Simulation summary

We ran RPBE-D3//r²SCAN+rVV10 on Al(CH3)3 on Ge(110) with every top-layer Ge atom capped by one H (not dissociated, surface concentration 0.74E14 cm-2) (remark: not checked against measurements; counts from the monomer, though the vapour can be largely dimers) and found that its adsorption energy (negative if bound) is -0.46 eV.
We ran ωB97M-V//r²SCAN+rVV10 on CO adsorbed on an α-cristobalite SiO2(101) slab carrying 4.9 F per nm² (not dissociated, surface concentration 0.61E14 cm-2) (remark: not checked against measurements) and found that its adsorption energy (negative if bound) is -0.16 eV.
We ran RPBE-D3//r²SCAN+rVV10 on HfCp(NMe2)3 adsorbed on fluorinated β-Ga2O3(010), with 2.9 terminal F and 8.7 bridging F per nm² (not dissociated, surface concentration 0.73E14 cm-2) (remark: not checked against measurements; the surface is metastable, as it has a lower form) and found that its adsorption energy (negative if bound) is -2.49 eV.
We ran ωB97M-V//r²SCAN+rVV10 on SiMe3(OMe) adsorbed on hydroxylated α-Al2O3(0001), with 15.3 bridging OH per nm² (not dissociated, surface concentration 0.73E14 cm-2) (remark: not checked against measurements) and found that its adsorption energy (negative if bound) is -0.78 eV.
When MoCl5 on clean monoclinic HfO2(-111) (not dissociated, surface concentration 0.76E14 cm-2) is calculated with HSE06-D3//r²SCAN+rVV10 (remark: not checked against measurements; at best metastable, as a reacted form is lower in r2SCAN+rVV10), the adsorption energy (negative if bound) is -3.81 eV.
When H2 adsorbed on the Al/Co termination of CoAl(110) is calculated with rev-vdW-DF2 (remark: this method missed its lab check; some starts fell apart, so it may be short-lived), the adsorption energy (negative if bound) is -0.04 eV.
When NMe3 adsorbed on bare β-Mo2N(001) (not dissociated, surface concentration 0.69E14 cm-2) is calculated with rev-vdW-DF2 (remark: the same calculation in r2SCAN+rVV10 missed its lab check; the surface is metastable, as it has a lower form), the adsorption energy (negative if bound) is -1.33 eV.
When AlHMe2 adsorbed on Si(100)-(2×1), with one H on each dimer atom (not dissociated, surface concentration 0.85E14 cm-2) is calculated with ωB97M-V//r²SCAN+rVV10 (remark: not checked against measurements; counts from the monomer, though the vapour can be largely dimers; at best metastable, as a reacted form is lower in r2SCAN+rVV10), the adsorption energy (negative if bound) is -0.80 eV.
When HI adsorbed on Mo(110) precovered with 6.2 Br per nm² (1.12 nm² cell) is calculated with rev-vdW-DF2 (remark: this method missed its lab check on clean surfaces), the adsorption energy (negative if bound) is -0.63 eV.
When SiHI3 adsorbed on Si-terminated TiSi(210) (axes b < c < a) is calculated with r²SCAN+rVV10//rev-vdW-DF2 (remark: the same calculation in rev-vdW-DF2 missed its lab check; an adsorbate has partly split; some starts fell apart, so it may be short-lived), the adsorption energy (negative if bound) is -2.09 eV and the formation energy (against HI(g), SiH4(g) and H2(g)) is -4.19 eV.
We ran rev-vdW-DF2 on HBr adsorbed on W(110), with half a layer of O in threefold hollows (2×1) (coverage 0.88 per nm², intact) (remark: not checked against measurements; at best metastable, as a reacted form is lower in r2SCAN+rVV10) and found that its adsorption energy (negative if bound) is -0.33 eV.
When NH on clean monoclinic ZrO2(-111) (not dissociated, surface concentration 0.75E14 cm-2) is calculated with RPBE-D3//r²SCAN+rVV10 (remark: not checked against measurements), the adsorption energy (negative if bound) is -2.23 eV.